DFT results

gas-phase reaction GaMe2Cl + H2O → GaMeCl(OH) + CH4 by PBE0-D3(BJ) (remark: not checked against measurements) -> heat of reaction at 298 K (ΔH, negative if exothermic) -65.9 kJ/mol, molar reaction entropy Δ_rS_m at 298 K and 1 bar -14 J/(mol K)